Relaxed structures from a DFT study of an As dangling bond (backed by two Ga and one As) near the interface of Al2O3 on As-terminated GaAs(001)

They can include metastable forms and reference structures, such as a clean host or a free molecule. Learned potentials proposed many of the starting structures, and made any amorphous part.

A reaction's end (Al56As56Ga48H5O78, charge -1), relaxed in r2SCAN:
243
Lattice="11.3358 0 0 0 11.3358 0 -0.0883 -0.3394 31.3893" pbc="T T T"
As 9.629 3.466 0.072
As 3.645 3.53 0.276
As 1.149 6.542 0.289
As 7.548 7.31 0.304
As 0.883 0.402 0.386
H 0.083 5.487 0.532
As 10.336 10.021 0.554
As 4.87 10.151 0.733
As 6.58 0.589 0.918
Ga 8.597 5.291 1.408
Ga 11.185 2.524 1.633
Ga 2.728 5.278 1.706
Ga 5.4 2.684 1.753
Ga 0.061 8.075 1.825
Ga 5.919 8.184 1.878
Ga 2.779 11.022 1.885
Ga 8.598 10.945 2.082
As 7.1 3.975 3.006
As 4.27 6.742 3.054
As 9.866 6.684 3.13
As 1.344 3.852 3.163
As 4.153 1.167 3.284
As 9.966 1.162 3.3
As 1.472 9.489 3.256
As 7.171 9.541 3.453
Ga 5.688 5.334 4.502
Ga 8.447 2.579 4.581
Ga 11.305 5.301 4.568
Ga 2.906 8.077 4.621
Ga 0.039 10.977 4.638
Ga 2.747 2.546 4.687
Ga 8.58 8.051 4.723
Ga 5.639 11.044 4.667
As 7.093 1.122 6.027
As 9.895 3.927 6.035
As 4.27 3.951 5.991
As 1.442 6.685 6.003
As 4.256 9.562 6.04
As 1.415 1.055 6.083
As 7.07 6.684 6.051
As 9.98 9.549 6.054
Ga 5.669 2.533 7.431
Ga 0.069 8.132 7.44
Ga 8.529 10.997 7.426
Ga -0.022 2.483 7.453
Ga 2.865 5.318 7.457
Ga 8.503 5.311 7.485
Ga 5.69 8.159 7.453
Ga 2.852 10.976 7.485
As 4.288 1.091 8.847
As 1.439 3.884 8.849
As 9.963 6.741 8.844
As 7.123 9.577 8.848
As 9.926 1.062 8.877
As 7.088 3.899 8.883
As 4.278 6.744 8.871
As 1.445 9.54 8.883
Ga 2.861 2.478 10.287
Ga 8.508 2.484 10.294
Ga 0.033 5.312 10.264
Ga 5.715 5.353 10.302
Ga 2.86 8.133 10.308
Ga 8.554 8.156 10.268
Ga 0.013 10.954 10.288
Ga 5.726 11.03 10.263
As 4.306 9.595 11.631
As 1.445 1.034 11.67
As 7.143 1.066 11.737
As 4.286 3.934 11.68
As 9.91 3.944 11.668
As 1.444 6.69 11.713
As 7.182 6.738 11.711
As 9.924 9.555 11.722
Ga 11.295 2.461 13.001
Ga 5.771 8.237 13.028
Ga 5.75 2.577 13.09
Ga -0.022 8.077 13.111
Ga 2.888 10.95 13.091
Ga 2.885 5.3 13.169
Ga 8.583 5.341 13.229
Ga 8.549 10.979 13.209
As 4.341 1.112 14.408
As 1.365 3.794 14.437
As 4.395 6.849 14.434
As 1.468 9.445 14.435
As 10.021 1.083 14.527
As 7.17 3.887 14.628
As 7.098 9.542 14.602
As 10.031 6.707 14.706
H 3.844 4.202 15.447
Ga 2.698 2.241 15.807
Ga 5.79 5.476 15.914
Ga 2.813 8.002 15.915
Ga 0.168 10.919 15.86
Ga 5.7 11.103 15.927
Ga 8.637 2.439 16.094
Ga 0.153 5.155 16.094
Ga 8.641 8.246 16.094
As 3.856 4.3 16.98
As 3.74 10.115 17.128
As 9.618 10.181 17.128
As 1.899 0.531 17.365
As 2.128 6.098 17.36
As 7.077 1.051 17.52
As 10.195 3.63 17.514
As 7.144 6.764 17.521
H 5.987 2.141 17.656
Al 8.703 5.186 18.6
H 0.573 6.363 19.229
Al 10.003 9.882 19.423
Al 4.208 10.257 19.497
O 9.633 6.115 19.741
Al 6.368 7.409 19.734
O 10.813 8.396 20.002
O 5.285 0.297 20.081
O 8.134 4.304 20.13
O 5.073 8.751 20.052
O 8.373 10.156 20.121
O 2.548 10.393 20.177
Al 7.22 0.129 20.305
O 2.675 1.99 20.277
O 2.288 7.657 20.301
O 5.403 3.252 20.413
O 5.103 6.247 20.427
Al 1.167 9.091 20.398
O 0.033 10.685 20.418
Al 1.445 0.581 20.481
Al 1.372 5.961 20.509
O 8.192 1.601 20.589
Al 4.388 1.784 20.575
O 0.218 1.942 20.652
O 2.758 4.702 20.695
Al 3.943 7.562 20.739
Al 7.175 3.069 20.817
O 0.246 4.538 20.816
O 7.701 7.769 20.81
Al 9.556 7.435 20.931
Al 1.484 3.288 20.967
Al 9.825 4.756 20.965
Al 4.487 4.706 21.109
Al 9.934 1.67 21.311
Al 7.831 9.24 21.883
O 9.602 3.258 22.102
O 7.153 10.916 22.133
O 9.638 6.07 22.191
O 9.553 8.91 22.2
O 1.033 9.1 22.182
O 1.74 0.609 22.329
O 4.361 1.672 22.346
O 1.295 6.385 22.399
Al 10.889 10.123 22.391
O 10.084 0.4 22.519
O 3.792 7.676 22.486
O 6.936 2.924 22.602
O 4.754 4.522 22.832
O 1.522 3.428 22.911
Al 2.05 7.896 22.945
Al 3.373 0.371 23.041
O 4.107 10.222 22.998
O 6.662 8.527 23.202
Al 4.919 8.793 23.298
Al 5.379 2.615 23.438
Al 8.489 3.063 23.44
Al 1.338 1.808 23.596
Al 1.281 5.089 23.58
Al 7.464 0.223 23.763
Al 9.487 5.936 23.898
O 11.153 10.329 24.204
O 8.581 1.551 24.256
O 5.962 0.934 24.377
O 8.451 4.509 24.399
Al 10.004 0.414 24.524
O 2.733 1.129 24.523
O 8.713 7.381 24.498
O -0.063 1.797 24.611
Al 4.537 5.066 24.566
O 11.073 5.362 24.594
O 2.7 5.619 24.555
O 2.037 8.462 24.637
O 8.609 10.422 24.581
Al 6.714 7.668 24.845
O 4.916 3.336 24.946
O 6.245 5.936 25.033
O 4.911 8.246 24.977
Al 9.092 8.896 25.341
Al 0.757 9.49 25.368
Al 3.446 9 25.798
Al 7.466 4.908 25.856
Al 5.582 0.366 26.012
O 4.223 10.589 25.999
Al 2.828 0.529 26.2
Al 2.661 6.045 26.332
O 7.548 8.53 26.285
O 10.707 8.741 26.291
Al -0.046 1.985 26.383
Al 10.803 5.095 26.393
O 1.88 10.323 26.378
O 10.268 0.529 26.523
O 4.073 5.042 26.471
O 8.997 5.612 26.63
Al 4.688 3.4 26.719
O 4.436 1.525 26.846
O 1.674 1.851 26.833
O 6.966 0.074 26.943
O 10.615 3.474 26.965
O 6.513 3.85 26.971
O 1.069 5.637 26.96
O 3.114 7.678 26.958
Al 7.7 8.396 28.003
Al 11.1 8.694 28.1
Al 10.309 0.329 28.288
O 3.739 3.159 28.427
Al 8.836 5.642 28.41
O 7.416 6.725 28.497
Al 1.695 2.355 28.572
O 9.393 8.609 28.629
Al 6.925 0.143 28.657
Al 4.428 1.404 28.746
Al 6.786 3.575 28.737
O 1.014 7.626 28.694
O 0.18 10.351 28.668
O 11.179 1.783 28.763
O 10.523 5.498 28.799
Al 2.938 7.705 28.752
O 8.458 4.007 28.887
Al 1.014 5.744 28.899
O 5.126 -0.233 29.007
O 6.218 1.934 29.005
O 8.784 0.014 29.132
O 2.645 0.89 29.072
Al 10.537 3.553 29.111
O 2.881 5.903 29.082
O 1.065 3.899 29.153
O 7.088 9.528 29.237
O 4.831 7.784 29.283
O 5.638 4.865 29.403
O 2.935 9.426 29.373
Al 3.877 4.497 29.629
Al 1.74 10.741 29.555
Al 6.095 6.568 29.741
Al 4.755 9.541 29.729
Al 8.784 9.725 29.97
H 6.872 0.415 30.852

A reaction's end (Al56As56Ga48H5O78, charge -1), relaxed in r2SCAN:
243
Lattice="11.3358 0 0 0 11.3358 0 -0.0883 -0.3394 31.3893" pbc="T T T"
As 9.578 3.454 0.205
As 3.636 3.564 0.278
As 1.164 6.585 0.317
As 7.518 7.311 0.344
As 0.862 0.408 0.399
H 0.092 5.527 0.523
As 10.306 10.03 0.563
As 4.842 10.156 0.737
As 6.55 0.596 0.936
Ga 8.543 5.315 1.489
Ga 11.172 2.512 1.722
Ga 2.711 5.289 1.733
Ga 5.365 2.691 1.774
Ga 0.034 8.08 1.858
Ga 5.878 8.185 1.904
Ga 2.748 11.021 1.909
Ga 8.563 10.944 2.099
As 7.052 3.97 3.061
As 4.233 6.746 3.101
As 1.329 3.862 3.206
As 9.836 6.696 3.178
As 4.118 1.169 3.31
As 1.433 9.497 3.294
As 9.923 1.143 3.352
As 7.131 9.543 3.479
Ga 8.4 2.568 4.631
Ga 5.637 5.329 4.556
Ga 11.266 5.297 4.614
Ga 2.712 2.537 4.731
Ga 2.856 8.074 4.667
Ga -0.005 10.965 4.693
Ga 5.597 11.039 4.702
Ga 8.531 8.054 4.765
As 1.369 1.052 6.127
As 7.041 1.112 6.078
As 4.22 3.944 6.051
As 9.848 3.921 6.078
As 1.388 6.682 6.057
As 7.021 6.681 6.094
As 9.927 9.542 6.109
As 4.208 9.56 6.082
Ga 5.614 2.517 7.492
Ga 11.261 2.474 7.502
Ga 2.803 5.307 7.516
Ga 8.445 5.3 7.53
Ga 0.004 8.12 7.504
Ga 5.633 8.148 7.499
Ga 2.798 10.967 7.532
Ga 8.471 10.984 7.487
As 4.226 1.074 8.909
As 9.873 1.053 8.93
As 1.371 3.871 8.911
As 7.034 3.889 8.938
As 4.216 6.74 8.925
As 9.886 6.728 8.907
As 1.389 9.534 8.934
As 7.057 9.56 8.906
Ga 11.288 5.297 10.326
Ga 8.467 8.132 10.342
Ga 11.29 10.941 10.346
Ga 5.653 10.999 10.33
Ga 2.793 2.459 10.351
Ga 8.456 2.472 10.353
Ga 5.638 5.332 10.352
Ga 2.795 8.129 10.371
As 1.382 1.011 11.746
As 4.208 3.923 11.737
As 4.227 9.582 11.725
As 7.078 1.046 11.775
As 9.842 3.927 11.75
As 1.372 6.679 11.756
As 7.072 6.716 11.79
As 9.864 9.53 11.771
Ga 5.671 2.539 13.123
Ga 11.26 2.461 13.084
Ga 5.64 8.182 13.141
Ga 2.786 5.287 13.224
Ga 11.251 8.055 13.169
Ga 2.817 10.943 13.206
Ga 8.482 10.954 13.239
Ga 8.468 5.31 13.299
As 4.261 1.147 14.499
As 1.354 3.776 14.527
As 1.392 9.402 14.538
As 9.947 1.065 14.559
As 4.23 6.793 14.564
As 7.03 9.512 14.631
As 7.021 3.864 14.687
As 9.943 6.679 14.739
Ga 0.115 10.938 15.91
Ga 5.639 11.077 15.93
Ga 2.836 2.471 16.012
Ga 5.469 5.282 16.023
Ga 8.505 2.398 16.077
Ga 0.02 5.09 16.099
Ga 2.702 7.973 16.108
Ga 8.545 8.198 16.128
As 9.558 10.141 17.134
As 3.684 10.12 17.151
As 1.868 0.563 17.387
As 7.026 0.989 17.544
As 10.039 3.58 17.5
As 3.76 4.292 17.463
As 1.874 6.024 17.534
As 7.019 6.696 17.48
H 5.926 2.07 17.726
H 0.979 3.297 18.639
H 1.734 3.291 18.649
Al 8.655 5.22 18.569
Al 10.06 9.847 19.39
Al 4.261 10.268 19.483
O 9.73 6.126 19.628
Al 6.403 7.404 19.699
O 10.926 8.334 19.929
O 5.109 8.755 20.022
O 5.329 0.291 20.081
O 8.164 4.37 20.149
O 8.438 10.154 20.112
O 2.301 7.596 20.187
O 2.606 10.344 20.177
Al 7.279 0.136 20.255
O 2.751 1.959 20.269
Al 1.506 0.565 20.404
O 5.488 3.248 20.415
Al 1.554 5.933 20.409
O 5.141 6.265 20.428
Al 1.228 9.092 20.363
O 0.083 10.653 20.387
O 8.251 1.618 20.556
Al 4.462 1.791 20.56
O 0.27 1.943 20.606
O 0.333 4.634 20.581
O 2.844 4.679 20.694
Al 3.974 7.575 20.695
Al 7.247 3.087 20.811
Al 1.536 3.289 20.827
O 7.756 7.762 20.755
Al 9.891 4.767 20.869
Al 9.605 7.429 20.86
Al 4.574 4.702 21.082
Al 9.987 1.666 21.266
Al 7.886 9.245 21.832
O 9.698 3.279 22.043
O 9.71 6.07 22.104
O 9.616 8.891 22.119
O 1.084 9.069 22.14
O 7.203 10.922 22.096
O 1.799 0.586 22.27
O 4.425 1.696 22.333
O 1.373 6.368 22.296
Al 10.945 10.107 22.337
O 3.802 7.717 22.43
O 10.129 0.378 22.455
O 7.017 2.947 22.593
O 1.513 3.444 22.801
O 4.82 4.538 22.815
Al 2.078 7.874 22.933
Al 3.43 0.39 23.007
O 4.174 10.247 22.989
O 6.703 8.521 23.155
Al 4.961 8.801 23.257
Al 5.451 2.633 23.425
Al 8.585 3.085 23.403
Al 1.387 1.816 23.49
Al 1.338 5.094 23.503
Al 7.504 0.238 23.722
Al 9.539 5.974 23.814
O 8.648 1.555 24.191
O 11.172 10.283 24.152
Al 10.047 0.391 24.447
O 6.018 0.958 24.355
O 8.534 4.54 24.359
O 8.767 7.402 24.447
O 2.766 1.166 24.474
O -0.006 1.736 24.495
Al 4.593 5.077 24.547
O 11.138 5.438 24.494
O 2.731 5.627 24.51
O 8.639 10.424 24.541
O 2.061 8.444 24.614
Al 6.755 7.676 24.811
O 4.985 3.353 24.934
O 4.942 8.24 24.934
O 6.309 5.943 25.011
Al 9.132 8.907 25.318
Al 0.785 9.485 25.336
Al 7.542 4.923 25.831
Al 3.479 9.009 25.764
O 4.254 10.601 25.949
Al 5.609 0.382 25.982
Al 2.855 0.545 26.15
Al -0.008 1.984 26.243
Al 10.852 5.094 26.266
Al 2.679 6.057 26.297
O 7.594 8.521 26.263
O 10.738 8.76 26.275
O 1.916 10.33 26.324
O 4.102 5.063 26.43
O 10.314 0.54 26.473
O 9.068 5.633 26.625
Al 4.738 3.426 26.708
O 10.656 3.471 26.686
O 4.451 1.536 26.813
O 1.671 1.827 26.82
O 6.981 0.074 26.922
O 1.077 5.651 26.935
O 3.137 7.691 26.932
O 6.574 3.884 26.961
Al 7.74 8.402 27.99
Al 11.13 8.739 28.082
Al 10.314 0.393 28.245
O 3.823 3.194 28.397
Al 8.891 5.625 28.402
O 7.477 6.733 28.511
Al 6.933 0.162 28.635
Al 1.609 2.345 28.553
O 9.428 8.65 28.612
O 0.198 10.408 28.644
Al 4.433 1.433 28.72
Al 6.82 3.589 28.732
O 1.024 7.641 28.669
Al 2.951 7.718 28.729
O 11.119 1.866 28.788
O 8.5 3.999 28.914
O 10.545 5.471 28.914
Al 1.025 5.748 28.866
O 5.128 -0.213 28.996
O 6.242 1.945 28.979
O 8.797 0.056 29.099
O 2.636 0.936 29.076
O 2.891 5.914 29.058
O 1.085 3.907 29.189
O 7.119 9.547 29.216
O 4.851 7.805 29.268
Al 10.542 3.594 29.387
O 5.671 4.886 29.397
O 2.936 9.446 29.355
Al 3.904 4.514 29.614
Al 1.75 10.771 29.56
Al 6.126 6.588 29.736
Al 4.753 9.562 29.723
Al 8.814 9.776 29.936
H 6.846 0.421 30.87

A reaction's end (Al56As56Ga48H5O78, charge -1), relaxed in r2SCAN:
243
Lattice="11.3358 0 0 0 11.3358 0 -0.0883 -0.3394 31.3893" pbc="T T T"
As 9.627 3.472 0.062
As 3.636 3.539 0.271
As 1.129 6.542 0.278
As 7.53 7.306 0.316
As 0.87 0.405 0.382
H 0.062 5.485 0.51
As 10.32 10.026 0.556
As 4.853 10.152 0.738
As 6.562 0.59 0.922
Ga 8.573 5.285 1.414
Ga 11.162 2.527 1.645
Ga 2.706 5.278 1.707
Ga 5.378 2.682 1.761
Ga 0.036 8.072 1.823
Ga 5.893 8.179 1.889
Ga 2.754 11.021 1.893
Ga 8.574 10.944 2.089
As 7.072 3.973 3.016
As 4.235 6.742 3.068
As 9.838 6.684 3.132
As 1.319 3.858 3.172
As 4.124 1.168 3.29
As 9.936 1.163 3.309
As 1.439 9.489 3.26
As 7.142 9.54 3.462
Ga 5.651 5.327 4.518
Ga 8.411 2.576 4.598
Ga 11.269 5.304 4.581
Ga 2.863 8.078 4.638
Ga 2.716 2.544 4.701
Ga 8.547 8.046 4.735
Ga 0.004 10.974 4.654
Ga 5.604 11.041 4.681
As 7.05 1.122 6.045
As 4.233 3.946 6.016
As 9.854 3.932 6.048
As 1.387 6.695 6.023
As 1.377 1.057 6.097
As 7.029 6.682 6.063
As 9.939 9.548 6.072
As 4.211 9.565 6.054
Ga 8.481 10.993 7.448
Ga 5.627 2.522 7.47
Ga 11.271 2.487 7.468
Ga 2.809 5.319 7.466
Ga 8.454 5.308 7.508
Ga 0.012 8.136 7.484
Ga 5.639 8.153 7.465
Ga 2.806 10.978 7.51
As 4.237 1.081 8.89
As 9.879 1.068 8.887
As 1.385 3.894 8.866
As 7.044 3.898 8.919
As 4.211 6.748 8.878
As 9.892 6.741 8.885
As 1.394 9.554 8.918
As 7.064 9.572 8.862
Ga 2.808 2.496 10.313
Ga 8.477 2.479 10.332
Ga -0.028 5.31 10.299
Ga 5.626 5.345 10.31
Ga 2.802 8.132 10.339
Ga 8.461 8.151 10.311
Ga 5.669 10.996 10.308
Ga 11.295 10.983 10.322
As 1.385 1.083 11.708
As 7.088 1.059 11.748
As 4.22 3.942 11.722
As 9.877 3.932 11.724
As 1.385 6.691 11.741
As 7.04 6.737 11.741
As 4.245 9.563 11.696
As 9.855 9.567 11.725
Ga -0.028 2.523 13.13
Ga 5.692 2.555 13.11
Ga 11.241 8.095 13.111
Ga 2.837 10.994 13.094
Ga 2.804 5.301 13.224
Ga 8.444 5.318 13.194
Ga 5.624 8.16 13.168
Ga 8.488 10.979 13.224
As 4.275 1.127 14.441
As 1.392 9.512 14.399
As 9.969 1.084 14.55
As 1.393 3.856 14.61
As 7.093 3.864 14.648
As 9.856 6.717 14.607
As 4.237 6.75 14.634
As 7.022 9.535 14.616
Ga 0.122 10.943 15.887
Ga 5.648 11.102 15.93
Ga 2.868 2.406 15.982
Ga 5.557 5.209 16.044
Ga 11.267 5.258 16.034
Ga 2.64 8.106 15.953
Ga 8.581 2.424 16.097
Ga 8.531 8.21 16.089
As 3.682 10.149 17.125
As 9.58 10.119 17.116
As 1.85 0.577 17.381
As 1.018 7.004 17.399
As 7.098 0.965 17.545
As 10.135 3.645 17.495
As 4.207 3.793 17.493
As 7.048 6.693 17.493
H 3.107 4.833 17.602
H 6.042 2.052 17.795
H 2.017 6.028 18.027
Al 8.69 5.222 18.59
Al 10.032 9.832 19.386
Al 4.234 10.267 19.461
O 9.716 6.128 19.702
Al 6.395 7.404 19.706
O 10.862 8.347 20.02
O 5.075 8.748 20.015
O 5.297 0.299 20.063
O 8.418 10.138 20.122
Al 7.269 0.138 20.221
O 8.176 4.351 20.164
O 2.249 7.508 20.246
O 2.577 10.318 20.17
O 2.713 1.997 20.256
Al 1.473 0.573 20.375
O 5.124 6.265 20.435
Al 1.186 9.072 20.356
O 0.058 10.663 20.382
Al 4.437 1.811 20.532
O 5.489 3.256 20.464
O 8.25 1.611 20.561
O 0.25 1.968 20.594
O 0.348 4.639 20.608
Al 1.54 5.926 20.73
Al 3.951 7.569 20.702
Al 7.245 3.077 20.826
O 2.839 4.69 20.758
O 7.729 7.757 20.799
Al 1.525 3.275 20.91
Al 9.88 4.765 20.912
Al 9.572 7.428 20.933
Al 4.587 4.708 21.12
Al 9.978 1.665 21.269
Al 7.864 9.262 21.846
O 9.695 3.273 22.066
O 1.067 9.069 22.148
O 7.189 10.936 22.098
O 9.732 6.056 22.175
O 9.582 8.909 22.188
O 1.762 0.62 22.264
O 4.396 1.695 22.322
O 3.778 7.72 22.44
Al 10.928 10.121 22.358
O 10.14 0.407 22.486
O 1.333 6.371 22.475
O 7.01 2.92 22.608
O 4.828 4.549 22.843
O 1.483 3.449 22.865
Al 3.394 0.394 22.993
Al 2.073 7.921 22.985
O 4.123 10.241 23.001
O 6.684 8.539 23.176
Al 4.942 8.811 23.27
Al 5.437 2.606 23.428
Al 8.573 3.068 23.417
Al 1.342 1.804 23.542
Al 7.506 0.234 23.727
Al 1.313 5.066 23.665
Al 9.535 5.939 23.891
O 8.636 1.552 24.227
O 11.201 10.333 24.174
O 6.01 0.943 24.36
O 8.504 4.511 24.378
Al 10.045 0.411 24.505
O 2.739 1.139 24.48
O 8.746 7.385 24.468
O -0.035 1.806 24.589
Al 4.596 5.064 24.574
O 11.106 5.372 24.629
O 2.749 5.603 24.579
O 8.648 10.426 24.556
O 2.054 8.47 24.655
Al 6.74 7.669 24.816
O 4.945 3.326 24.936
O 4.925 8.232 24.941
O 6.288 5.934 25.021
Al 9.114 8.898 25.321
Al 0.778 9.514 25.374
Al 7.506 4.899 25.837
Al 3.481 9.004 25.791
Al 5.614 0.367 25.99
O 4.252 10.594 25.962
Al 2.855 0.545 26.164
O 7.571 8.528 26.262
O 10.727 8.753 26.279
Al -0.016 1.991 26.362
Al 10.827 5.113 26.448
Al 2.721 6.037 26.361
O 1.908 10.346 26.372
O 10.308 0.526 26.498
O 4.141 5.045 26.479
O 9.006 5.622 26.618
Al 4.728 3.391 26.712
O 4.46 1.521 26.828
O 1.704 1.866 26.814
O 6.988 0.066 26.931
O 10.629 3.469 26.952
O 6.555 3.837 26.955
O 1.124 5.623 26.961
O 3.157 7.685 26.958
Al 7.716 8.404 27.986
Al 11.119 8.694 28.093
Al 10.333 0.33 28.267
O 3.761 3.157 28.416
Al 8.844 5.654 28.396
O 7.429 6.738 28.492
Al 6.942 0.14 28.646
Al 1.719 2.36 28.56
O 9.411 8.609 28.614
Al 4.443 1.4 28.735
O 11.203 1.781 28.745
Al 6.812 3.574 28.728
O 10.55 5.506 28.716
O 1.037 7.627 28.678
O 0.197 10.35 28.656
Al 2.959 7.713 28.751
O 8.482 4.018 28.878
Al 1.044 5.745 28.9
O 5.14 -0.236 28.996
O 6.236 1.933 28.988
O 8.807 0.021 29.109
O 2.661 0.894 29.066
Al 10.551 3.545 29.095
O 1.076 3.9 29.146
O 2.909 5.905 29.071
O 7.113 9.538 29.222
O 4.844 7.795 29.282
O 5.662 4.864 29.388
O 2.942 9.433 29.371
Al 3.902 4.494 29.625
Al 1.749 10.75 29.556
Al 6.107 6.573 29.738
Al 4.756 9.55 29.736
Al 8.806 9.736 29.952
H 6.858 0.411 30.855

A reaction's end (Al56As56Ga48H5O78, charge -1), relaxed in r2SCAN:
243
Lattice="11.3358 0 0 0 11.3358 0 -0.0883 -0.3394 31.3893" pbc="T T T"
As 9.575 3.452 0.2
As 3.631 3.567 0.277
As 1.156 6.585 0.314
As 7.51 7.306 0.348
As 0.856 0.406 0.398
H 0.083 5.527 0.513
As 10.299 10.03 0.562
As 4.834 10.154 0.736
As 6.54 0.595 0.938
Ga 8.532 5.309 1.488
Ga 11.162 2.508 1.724
Ga 2.7 5.287 1.733
Ga 5.353 2.69 1.777
Ga 0.022 8.076 1.857
Ga 5.867 8.18 1.903
Ga 2.737 11.017 1.91
Ga 8.551 10.941 2.099
As 7.04 3.966 3.064
As 4.219 6.744 3.104
As 1.316 3.86 3.207
As 9.823 6.692 3.177
As 4.104 1.166 3.312
As 1.419 9.494 3.295
As 9.91 1.14 3.354
As 7.118 9.539 3.479
Ga 8.384 2.563 4.634
Ga 5.622 5.325 4.558
Ga 11.25 5.293 4.615
Ga 2.696 2.533 4.733
Ga 2.839 8.071 4.669
Ga 5.581 11.034 4.703
Ga 11.314 10.961 4.696
Ga 8.515 8.049 4.766
As 1.351 1.049 6.131
As 7.023 1.108 6.081
As 4.202 3.941 6.054
As 9.831 3.918 6.081
As 1.369 6.679 6.059
As 7.004 6.678 6.097
As 9.908 9.538 6.112
As 4.19 9.557 6.084
Ga 5.593 2.511 7.495
Ga 11.241 2.469 7.507
Ga 2.782 5.304 7.519
Ga 8.426 5.295 7.534
Ga -0.018 8.114 7.508
Ga 5.612 8.143 7.502
Ga 2.778 10.963 7.536
Ga 8.449 10.979 7.491
As 9.849 1.048 8.934
As 4.204 1.07 8.915
As 1.348 3.87 8.917
As 7.011 3.884 8.942
As 4.193 6.737 8.928
As 9.861 6.724 8.914
As 1.366 9.528 8.937
As 7.032 9.556 8.911
Ga 11.262 5.293 10.335
Ga 8.435 8.124 10.348
Ga 11.264 10.933 10.348
Ga 5.628 10.993 10.338
Ga 2.771 2.459 10.355
Ga 8.428 2.464 10.358
Ga 5.613 5.325 10.356
Ga 2.773 8.126 10.375
As 1.355 1.008 11.742
As 4.187 3.918 11.747
As 4.202 9.576 11.737
As 7.049 1.041 11.786
As 9.808 3.923 11.755
As 1.353 6.675 11.762
As 7.036 6.711 11.8
As 9.832 9.524 11.773
Ga 5.647 2.534 13.143
Ga 11.229 2.452 13.078
Ga 2.767 5.282 13.235
Ga 11.221 8.048 13.164
Ga 5.604 8.172 13.164
Ga 8.45 10.944 13.248
Ga 2.793 10.952 13.206
Ga 8.428 5.302 13.306
As 4.228 1.147 14.519
As 1.324 3.766 14.516
As 1.344 9.424 14.523
As 9.912 1.065 14.558
As 4.193 6.787 14.602
As 7.001 9.501 14.647
As 6.991 3.859 14.717
As 9.916 6.665 14.729
Ga 0.075 10.948 15.915
Ga 5.602 11.065 15.944
Ga 2.78 2.469 16.026
Ga 8.493 2.392 16.102
Ga -0.036 5.048 16.084
Ga 5.431 5.267 16.067
Ga 2.599 7.972 16.089
Ga 8.532 8.178 16.127
As 9.533 10.124 17.137
As 3.636 10.119 17.164
As 1.821 0.575 17.406
As 10.089 3.509 17.524
As 3.666 4.279 17.493
As 1.757 5.997 17.526
As 7.073 6.648 17.495
As 7.009 0.972 17.552
H 5.914 2.057 17.744
H 4.258 7.584 18.134
H 4.185 6.844 18.22
Al 8.719 5.191 18.565
Al 10.072 9.85 19.388
Al 4.283 10.283 19.493
O 9.776 6.12 19.628
Al 6.448 7.408 19.708
O 10.95 8.343 19.925
O 5.335 0.316 20.083
O 5.159 8.785 20.054
O 8.453 10.159 20.118
O 2.753 2.009 20.229
O 8.204 4.369 20.151
O 2.327 7.607 20.177
O 2.625 10.367 20.177
Al 7.291 0.143 20.256
Al 1.515 0.591 20.369
O 5.509 3.27 20.409
Al 1.575 5.94 20.379
Al 1.252 9.107 20.354
O 0.097 10.666 20.374
Al 4.466 1.823 20.541
O 0.374 4.618 20.547
O 5.19 6.281 20.46
O 8.269 1.623 20.55
O 0.289 1.966 20.595
O 2.874 4.704 20.71
Al 4.006 7.588 20.683
Al 7.268 3.094 20.805
O 7.801 7.76 20.761
Al 1.567 3.301 20.88
Al 9.93 4.762 20.869
Al 9.641 7.428 20.859
Al 4.604 4.722 21.094
Al 10.009 1.673 21.256
Al 7.913 9.251 21.829
O 9.727 3.282 22.046
O 9.75 6.067 22.102
O 9.645 8.897 22.119
O 1.108 9.085 22.131
O 7.219 10.927 22.094
O 1.821 0.617 22.246
O 4.428 1.721 22.319
O 1.38 6.376 22.288
Al 10.968 10.119 22.329
O 10.151 0.388 22.449
O 3.817 7.729 22.419
O 7.035 2.952 22.587
O 1.531 3.455 22.812
O 4.845 4.541 22.823
Al 2.095 7.882 22.919
Al 3.446 0.402 22.99
O 4.195 10.261 22.982
O 6.721 8.527 23.149
Al 4.978 8.812 23.244
Al 5.463 2.648 23.416
Al 8.603 3.088 23.398
Al 1.4 1.818 23.491
Al 1.352 5.113 23.505
Al 7.517 0.243 23.719
Al 9.556 5.976 23.811
O 11.196 10.298 24.145
O 8.662 1.559 24.188
O 6.028 0.966 24.347
Al 10.062 0.396 24.442
O 8.548 4.544 24.356
O 8.779 7.404 24.44
O 2.777 1.162 24.466
O 0.006 1.746 24.493
O 11.153 5.445 24.497
O 2.748 5.635 24.509
O 8.657 10.428 24.534
Al 4.609 5.082 24.553
O 2.075 8.448 24.603
Al 6.767 7.68 24.803
O 4.993 3.354 24.934
O 4.955 8.245 24.922
O 6.321 5.946 25.012
Al 9.143 8.909 25.311
Al 0.8 9.488 25.328
Al 7.555 4.925 25.828
Al 3.493 9.011 25.754
O 4.266 10.603 25.943
Al 5.618 0.387 25.973
Al 2.865 0.545 26.144
Al 0.005 1.99 26.241
Al 10.863 5.098 26.268
Al 2.692 6.06 26.297
O 7.606 8.523 26.256
O 10.751 8.764 26.264
O 1.927 10.331 26.321
O 4.114 5.064 26.432
O 10.327 0.545 26.469
O 9.078 5.637 26.624
Al 4.747 3.426 26.706
O 10.667 3.475 26.688
O 4.46 1.537 26.811
O 1.684 1.83 26.816
O 6.989 0.078 26.915
O 1.09 5.653 26.935
O 3.149 7.695 26.926
O 6.584 3.885 26.958
Al 7.751 8.404 27.984
Al 11.141 8.743 28.073
Al 10.325 0.398 28.239
O 3.825 3.193 28.396
Al 8.899 5.627 28.401
Al 1.626 2.35 28.55
O 7.486 6.736 28.51
Al 6.941 0.161 28.628
O 9.439 8.652 28.604
O 0.205 10.411 28.64
Al 4.44 1.432 28.717
Al 6.827 3.59 28.729
O 1.033 7.644 28.663
Al 2.959 7.722 28.723
O 11.134 1.869 28.784
O 8.506 4.002 28.913
O 10.554 5.473 28.91
Al 1.034 5.752 28.865
O 5.136 -0.214 28.992
O 6.248 1.946 28.976
O 8.807 0.063 29.091
O 2.644 0.936 29.076
O 2.9 5.919 29.057
O 1.095 3.911 29.187
O 7.134 9.552 29.209
O 4.858 7.81 29.264
Al 10.554 3.595 29.385
O 5.676 4.887 29.391
O 2.94 9.449 29.352
Al 3.909 4.515 29.612
Al 1.754 10.773 29.559
Al 6.131 6.589 29.731
Al 4.753 9.564 29.722
Al 8.827 9.783 29.924
H 6.838 0.417 30.872
